DFT results

[TASK] A15 Mo₃Al [Pm3̄n, no. 223] (remark: not checked against measurements): ballistic conductance per unit area across the (001) plane = 0.556 ×10¹⁵ S/m², ballistic conductance per unit area across the (110) plane = 0.488 ×10¹⁵ S/m², ballistic conductance per unit area across the (111) plane = 0.498 ×10¹⁵ S/m², average Sharvin conductance per unit area over all plane orientations = 0.515 ×10¹⁵ S/m²
[r2SCAN+rVV10] hydroxylated monoclinic ZrO2(-111), with 4.5 bridging OH per nm², reaction O-H* + Ru(tmm)(CO)3 → O-Ru(CO)3(tmm·H)* (Ru(tmm)(CO)3 = tricarbonyl(trimethylenemethane)ruthenium) at a full inhibitor layer of butanethiol (bound by BuSH + OH* → C4H9S* + H2O; 3.0 per nm²), 1.33 nm² cell: Bader partial charge on the reacting O atom in the transition-state structure = -1.26 e, Bader partial charge on the reacting H atom in the transition-state structure = 0.26 e, Bader partial charge on the reacting Ru atom in the transition-state structure = 0.97 e, Bader partial charge on the reacting C atom in the transition-state structure = -0.25 e
[DD-r2SCAN] hexagonal gallium mononitride, substitutional Os impurity at the Ga site, net magnetization 2 μB (q = +3), 1 μB (q = +2) (remark: such values missed their lab check): Eem for electron capture at q = +3 (vertical, if radiative) = 2.49 eV, vertical optical transition energy for electron ionization at q = +2 = 3.61 eV, photon energy of vertical emission on hole capture at charge +2, if radiative = 0.08 eV, E_opt (vertical), hole photoionization to the valence band from charge +3 = 1.20 eV
[LC-ωPBE-D3(BJ)/SMD//B3LYP-D4 with no outer waters] the aqueous equilibrium [Au(H2O)2]⁺ + C3H3N2⁻ ⇌ [Au(C3H4N2)(OH)] + H2O, ligand, in any protonation state: pyrazole (remark: the same calculation in ωB97M-V/SMD missed its lab check; the method's mean absolute error on like measurements is 8.8 log units): decadic logarithm of the complexation constant at 25 °C = 29.2
[r2SCAN+rVV10 on rescaled r2SCAN geometries] elemental ruthenium [P6₃/mmc, no. 194], N–vacancy complex, N coordinated by 3 Ru, vacancy formation energy included, N from NH₃ releasing H₂ (remark: not checked against measurements): E_sol (no ZPE) = 4.39 eV, ΔE_sol (with r2SCAN ZPE correction) = 3.96 eV
[PBEsol + a wind-force scattering model] RhSi [Pnma], jump of one host Rh atom into a neighboring Rh vacancy, 2.84 Å jump with fractional vector -0.5, 0, -0.1 (remark: the same calculation in r2SCAN missed its lab check; may be far off, as the crystal has few carriers; the calculated sign isn't robust; its sign is often wrong in transition metals): electromigration wind-force coefficient K, Z*_wind × ρ, with j parallel to the jump vector (negative = force in the direction of electron flow) = -13 micro-ohm cm
[r2SCAN+rVV10//rev-vdW-DF2] P2 adsorbed on Rh(211) (remark: the same calculation in rev-vdW-DF2 missed its lab check; a pose with a barely broken bond is lower; some starts fell apart, so it may be short-lived; the slab's lower magnetic state isn't used): energy of formation from PH₃(g) and H₂(g) = -4.74 eV
[r2SCAN+rVV10 on rescaled rev-vdW-DF2 geometries] Br in place of one Co atom 2.1 Å below the Al/Co-terminated CoAl(110) surface, Br relaxes off the site (remark: the same calculation in rev-vdW-DF2 missed its lab check on pure metals; the slab may have a lower magnetic state; metastable, as a structure with a displaced host atom lies over 1 eV lower): formation energy of substitutional Br on the Co site, with μ_Br from gas-phase HBr − ½ H₂ and μ_Co from ferromagnetic bulk Co = 4.58 eV, E_seg (vs. equivalent site 4.1 Å deep, negative when this site is preferred) = -1.69 eV